DFT results

O2 adsorbed on TiN(111) with O occupying all sites of the next N layer, adsorbed without dissociation, 1.08/nm²; r2SCAN+rVV10 (remark: an idealized termination; at best metastable, as a reacted form is lower in r2SCAN+rVV10; a bond of the surface opens); shortest bond length between an O atom of the adsorbate and an Ti atom of the surface 1.79 Å; maximum adsorption-induced O–O bond length change 0.243 Å
Si dangling bond (three Si back bonds) near the interface of HfO2/SiO2/Si(001), 0.6 Å into the Si from interface 4, the lower (001) face of Si against SiO2, total charge 0, reaction: Si-H → bare Si + H on a nearby anion; r2SCAN + transition-state theory with a kT/h prefactor (remark: one path at one site in one model; the products have a lower arrangement; the same calculation in HSE06 missed its lab check); log10 of the ZPE-corrected reverse rate constant in s⁻¹ at 125 °C 10.6; log10 of the ZPE-corrected reverse rate constant in s⁻¹ at 400 °C 11.8
monoclinic ZrO2 (space group P21/c), Pb on Zr's site, in its lowest form at each charge; DD-r2SCAN (remark: not checked against measurements); relaxation volume ΔV_rel of the -2 charge state, Fermi energy at the valence band edge 16.5 Å3; Ω_rel for q = -2 with E_F at the conduction-band minimum 15.9 Å3; rate of change of the formation energy with equibiaxial tensile strain in (001), charge -2, Fermi level at the top of the valence band -338 meV/%; first derivative of the defect formation energy with respect to tensile strain, [100] uniaxial stress, q = -2, Fermi level pinned at the top of the valence band -161 meV/%
elementary step Al(CH3)3F* + TiF3* → Al(CH3)2F* + Ti(CH3)F3* on the Al-terminated (110) surface of γ-TiAl; r2SCAN+rVV10//rev-vdW-DF2 (remark: the same calculation in rev-vdW-DF2 missed its lab check; the energy of spin polarization is rev-vdW-DF2's; a lower minimum lies just before the saddle; the slab's lower magnetic state isn't used); activation energy relative to the separately adsorbed reactants 0.46 eV
amorphous Ga-Zn oxide (Ga:Zn = 5:1), O atom (bonded to 2 Ga; 3.70 Å from the defect) at an O vacancy (charge +2; the missing O was bonded to 1 Ga and 2 Zn; nearest metals Ga at 2.3 Å, Zn at 2.9 Å, Ga at 2.9 Å, Zn at 2.9 Å and Ga at 3.3 Å); HSE06 on r2SCAN geometries (remark: such values missed their lab check; a learned potential made the glass); C_Q(¹⁷O) 5.44 MHz
P21/c ZrO2 with 6.25% of the cations replaced by Ga, charge-balanced by O vacancies at 1.56% site concentration, epitaxially strained to the (111) plane of the polar phase at +3% biaxial strain, in its own lowest-energy orientation, single Zr30Ga2O63 SQS; r2SCAN+rVV10; density 5.895 g/cm^3; effective polar-mode frequency 320 cm⁻¹
SiMe3(NHSiMe3) adsorbed on Si(100)-(2×1), with one Cl on each dimer atom, adsorbed without dissociation, 0.85/nm²; r2SCAN+rVV10 (remark: not checked against measurements); E_ads (negative for stable adsorption) -0.49 eV
A-type lanthanum(III) oxide, Si_La–O_i, ground-state configuration in each charge state; HSE06 (remark: the supercell may bias an open shell's anisotropy; not checked against measurements); lowest principal value of the defect elastic dipole, q = +2, Fermi energy at the valence-band maximum (expansion positive) -4.2 eV; P_2 (principal elastic dipole components ordered P_1 ≤ P_2 ≤ P_3, positive = expansive), q = +2, E_F = E_VBM 0.5 eV; largest principal value of the elastic dipole tensor in charge state +2 with the Fermi level at the VBM (positive for lattice expansion) 13.7 eV
the gas-phase dissociative electron attachment e⁻ + SiH3(NMe2) → SiH3⁻ + NMe2; ωB97M-V//ωB97X-D3(BJ) (remark: not checked against measurements); thermochemical threshold at 0 K 2.39 eV
the gas-phase dissociative electron attachment e⁻ + InMe2(OH2) → InMe2⁻ + H2O; PBE0-D3(BJ)//ωB97X-D3(BJ) (remark: not checked against measurements); thermochemical threshold at 0 K -0.89 eV
amorphous In-Zn oxide (In:Zn = 1:5), O atom (bonded to 1 In and 3 Zn; 3.90 Å from the defect) at an O vacancy (charge +2; the missing O was bonded to 3 In; nearest metals In at 2.1 Å, In at 2.3 Å, In at 2.9 Å, Zn at 2.9 Å and Zn at 3.1 Å); r²SCAN (remark: such values missed their lab check; a learned potential made the glass; includes a lasting rearrangement of the glass); C_Q(¹⁷O) 2.70 MHz; asymmetry η_Q of the quadrupole coupling tensor 0.36
orthorhombic disilicon dinitride oxide (space group Cmc21, orthorhombic), Mn_i; DD-RSH-CAM (remark: a lower state may be missing; this method missed its lab check); upper limit of the stable charge-state range 2 e; lowest thermodynamically stable charge state -3 e
cassiterite (stannic oxide), Ag_Sn; HSE06 (remark: less sure for a partly filled d or f shell; the host's gap may be too narrow); (+1/0) CTL above the VBM 0.88 eV; (+1/0) CTL below the CBM 1.98 eV; (0/−1) CTL above the VBM 1.41 eV; (0/−1) CTL below the CBM 1.46 eV
conversion of aqueous [Ca(H2O)9]²⁺ to [Ca(HO2)(H2O)6]⁺ with uptake of one HO2⁻ and loss of 3 H2O, ligand, in any protonation state: peroxide; ωB97M-V/SMD//B3LYP-D4 with no outer waters (remark: this method missed its lab check; the method's mean absolute error on like measurements is 8.1 log units); log K for binding at 25 °C 10.5; Δ_rG⦵(25 °C) -59.9 kJ/mol
gas-phase reaction AsMe2(iBu) → AsMe2 + iBu; a collision-limit estimate on CCSD(T)//PBE0-D3(BJ) (remark: not checked against measurements); log10 of the upper limit to the high-pressure-limit rate constant (s⁻¹) at 200 °C -9.5; log10 of the upper limit to the high-pressure-limit rate constant (s⁻¹) at 300 °C -4.4; log10 of the upper limit to the high-pressure-limit rate constant (s⁻¹) at 400 °C -0.8
Mo(110) (clean surface), reaction MoCp2H2 → C10H11Mo* + H* (by C-H scission; MoCp2H2 = bis(cyclopentadienyl)dihydridomolybdenum) at a full inhibitor layer of bis(dimethylamino)dimethylsilane (bound by SiMe2(NMe2)2 → SiC6H17N2* + ½ H2; 2.0 per nm²), 1.54 nm² supercell, gas pressure 10 Pa; transition-state theory on rev-vdW-DF2//r2SCAN+rVV10 (remark: not checked against measurements; from a constrained structure, not a true saddle; the inhibitors move aside, over an unknown barrier; the top may be a constrained point on the way into the layer; with estimated vibrations); log10(r_net / s⁻¹) per site at 150 °C, competing reactions neglected -11.9; log10(r_net / s⁻¹) per site at 250 °C, competing reactions neglected -9.8; log10(r_net / s⁻¹) per site at 350 °C, competing reactions neglected -8.4
hydroxylated α-Al2O3(0001), with 15.3 bridging OH per nm², reaction O-H* + Zr(NMe2)4 → O-Zr(NMe2)3* + HNMe2 (first ligand exchange), 1.37 nm² cell; HSE06-D3(BJ)//r2SCAN+rVV10 (remark: not checked against measurements); adsorption energy prior to reaction, negative for binding -1.45 eV; reaction energy from separated reactants to separated products -2.30 eV; reaction energy ΔE, separated reactants → adsorbed products (before desorption) -2.05 eV
initially bare Al(111), after adsorbing 21.8 F per nm², 0.83 nm² cell; r2SCAN+rVV10 (remark: a rebuilt layer, which a real surface needn't reach); Bader charge before modification (mean), lifted surface Al bonded to 4 added F 0.01 e; average length of the intact Al–Al back bonds before surface modification, for a lifted surface Al that binds 4 added F 2.820 Å; final (post-modification) average length of the surviving Al–Al back bonds of a lifted surface Al that has gained 4 F from the added atoms 2.770 Å
tetragonal Pd5AgP (space group P4/mmm, tetragonal), (101) single crystal, transport along [010], fully diffuse surface scattering (p = 0); r2SCAN + a Boltzmann size-effect model (remark: not checked against measurements; its bulk resistivity comes from a calculation that missed its lab check); ρ_film (5 nm, 295 K) 20.3 μΩ cm; ρ_film (10 nm, 295 K) 14.7 μΩ cm; ρ_film (20 nm, 295 K) 11.8 μΩ cm
oxygen vacancy in amorphous In–Ga–Zn–O (In:Ga:Zn = 3:1:2), structure 2, 168 atoms per cell; HSE06 (relaxed in HSE06) (remark: a learned potential made the glass; not checked against measurements; the RPA puts such levels lower in energy); defect level +2/0 below E_C (positive = below the CBM), with each charge state at its minimum-energy site -0.33 eV
NiF2 adsorbed on Ni/Si-terminated NiSi(111); detailed balance with unit sticking on optB88-vdW//rev-vdW-DF2 (remark: the same calculation in rev-vdW-DF2 missed its lab check on binding energies; some starts fell apart, so it may be short-lived); base-10 logarithm of the desorption rate constant in s⁻¹ at 200 °C -28.8; base-10 logarithm of the desorption rate constant in s⁻¹ at 300 °C -20.8; base-10 logarithm of the desorption rate constant in s⁻¹ at 400 °C -15.2
cubic ScAl (space group Pm-3m, cubic), Cl bound to the Al vacancy, Cl adjacent to 1 Al and 4 Sc; RPBE on rescaled r2SCAN geometries (remark: not checked against measurements); E_b of interstitial Cl to the vacancy (no ZPE, E_b > 0 for attraction) 2.01 eV; energy released when the vacancy captures an interstitial Cl atom (positive if exothermic, with r²SCAN zero-point correction) 2.02 eV
gas-phase formation of MoHCl4 and Al(CH3)2Cl from MoCl5 and AlH(CH3)2 via ligand exchange; ωB97X-D3(BJ); r_Mo–H (new bond in product 1) 1.64 Å; Mayer bond order of the first product's new molybdenum–hydrogen bond 0.92; first product's Hirshfeld charge on molybdenum 0.61 e; Al–Cl internuclear separation for the new bond in the second-listed product 2.11 Å; Mayer bond order of the new Al-Cl bond in the second product 1.14; Hirshfeld charge at the Al center of the second product 0.58 e
In-doped wurtzite Al0.83Sc0.17N with In on 4.17% of cation sites, 0 GPa, Al38Sc8In2N48 quasirandom supercell, single configuration; GGA-PBEsol (remark: the same calculation in r2SCAN+rVV10 missed its lab check); electronic dielectric constant in the basal plane 5.10; high-frequency dielectric constant parallel to the c axis 5.35